formula & space group & system & method & remark & result \\
\hline
the aqueous cleavage of the Si-O bond of Si(OH)2F-OSi(OH)3 (a cluster model of SiO2) by acetic acid & - & 3 further explicit waters, etchant at 1 mol/L, associative path & LC-ωPBE-D3(BJ)/SMD//B3LYP-D4 & this method missed its lab check; the change with temperature is unreliable & lg(k/s⁻¹) per bond from Eyring theory at 80 °C and c(etchant) = 1 mol/L -0.3 \\
amorphous InGaZnO4 (cooled at 270 K/ps) & - & O atom (of a hydroxyl; neighbours In at 2.10 Å (which has 6 O), In at 2.13 Å (5 O); H at 0.977 Å; 0.98 Å from the defect) at an O vacancy holding two H (charge +2; as one H on metal and a hydroxyl; the missing O was bonded to 3 Zn; nearest metals Zn at 1.8 Å, Zn at 2.2 Å, Zn at 2.5 Å, Zn at 3.2 Å and In at 3.7 Å) & HSE06 ΔSCF on r²SCAN geometries & a learned potential made the glass; without the cell's charged background, about 0.2 eV higher per unit of positive charge & E$_B$(O 1s) − ⟨E$_B$(O 1s, defect-free film)⟩ 1.56 eV \\
the gas-phase ion-pair formation e⁻ + SiMe2(OH) → SiMe(OH)⁺ + CH3⁻ + e⁻ & - & - & CCSD(T)//ωB97X-D3(BJ) & not checked against measurements & 0 K thermochemical threshold energy 10.37 eV \\
cubic diamond (carbon) & - & interstitial H, net spin 0 μB at charge +1 and 1 μB at charge 0 & r2SCAN meta-GGA & such values missed their lab check & PL FWHM (0 K, electron capture, initial charge +1) 0.71 eV; emission linewidth at 0 K for hole capture by the 0 charge state 0.15 eV \\
amorphous InGaZnO_x (In/Ga/Zn molar ratio 1/4/1) & - & O atom (bonded to 2 In, 1 Ga and 1 Zn at 2.03 to 2.21 Å), defect-free, quenched sample 2 & HSE06 on r²SCAN geometries & such values missed their lab check; a learned potential made the glass & ¹⁷O quadrupole coupling constant (C_Q) -3.68 MHz \\
O_i near the a-SiO$_2$/a-InGaZnO$_4$ interface & - & 3.0 Å into the amorphous InGaZnO4 from interface 2, bonded to 1 In + 1 O at charge +1, bonded to 3 In at charge -2 & HSE06 hybrid DFT & one site in one model; a metastable level; not converged with the cell's size; its depth differs with its charge; this method missed its lab check & -1/-2 CTL referenced to the VBM of amorphous InGaZnO$_4$ 1.51 eV; conduction band minimum of amorphous InGaZnO$_4$ minus the (-1/-2) charge transition level 1.11 eV; -1/-2 CTL referenced to the VBM of amorphous SiO$_2$ 2.68 eV; conduction band minimum of amorphous SiO$_2$ minus the (-1/-2) charge transition level 4.79 eV \\
aluminum nitride & #186 & ordered substitutional alloy with B occupying 1/6 of the Al sites, wurtzite structure, neutral Al5BN6 cell of symmetry P31m, in shear on (10-10) along [-12-10], other stresses relaxed & r2SCAN meta-GGA & - & strain perpendicular to the slip plane at a shear strain of 19.2% 2.7 %; strain perpendicular to the slip plane at a shear strain of 20.1% 2.9 % \\
ZrCp(NMe2)3 adsorbed on bare α-Al2O3(0001) & - & coverage 0.73 per nm², reacted: split into ZrC6H18N3 (on Al and O) and C5H5 (on Al), 5 Zr-C bonds opened & ωB97M-V//r²SCAN+rVV10 & not checked against measurements; other products may be lower & reactive chemisorption energy, gas-phase reference (negative = exothermic) -5.76 eV \\
dissociative electron attachment to gas-phase RhOBr$_2$ yielding RhOBr⁻ + Br & - & - & PBE0-D3(BJ)//ωB97X-D3(BJ) & not checked against measurements & 0 K thermochemical threshold energy -0.47 eV \\
CaRh$_2$Si$_2$ & #139 & r2SCAN structure & DFT (PBEsol) & - & product of bulk resistivity and electron mean free path for current along a, with constant mean free path 18.5 ×10⁻¹⁶ Ω m²; ρ₀λ product along c (constant mean free path approximation) 12.9 ×10⁻¹⁶ Ω m²; ρλ product (constant mean free path, from the direction-averaged conductivity) 16.2 ×10⁻¹⁶ Ω m² \\
bare TiN(100) slab & - & RuO4 adsorbed on a full inhibitor layer of butylamine (bound by BuNH2 → C4H10N* + ½ H2; 5.6 per nm²), less one molecule per cell,, 1.78 nm² cell & transition-state theory on r²SCAN+rVV10 & not checked against measurements; the adsorbed precursor has a lower state, perhaps behind a barrier; with estimated vibrations & Arrhenius desorption activation energy of the intact molecule at 250 °C 3.55 eV; log10 of the prefactor of molecular desorption in s⁻¹ at 250 °C 17.8; log10 of the molecular desorption rate constant in s⁻¹ at 150 °C -24.5; log10 of the molecular desorption rate constant in s⁻¹ at 250 °C -16.4; log10 of the molecular desorption rate constant in s⁻¹ at 350 °C -10.9 \\
monoclinic hafnium oxide & - & interstitial H next to interstitial N, net spin 1 μB at charge +1 and 0 μB at charge 0, in a metastable form at charge 0 & HISS & one charge is never the lowest (negative U); such barriers missed their lab check, and real ones can be far lower & classical barrier for electron capture at charge state +1 (configuration-coordinate diagram) 0.93 eV; Marcus-theory energy barrier to electron capture, initial charge +1 0.84 eV \\